1. solid Ga2O3 (space group C2/m), etch reaction 1/2 Ga2O3(s) + 3 HCl(g) + 2 N2H4(g) → GaCl3(N2H4)2(g) + 1.5 H2O(g): RPBE//r2SCAN+rVV10 (remark: only r2SCAN+rVV10 has a lab check's verdict) overall reaction energy per removed atom -2.53 eV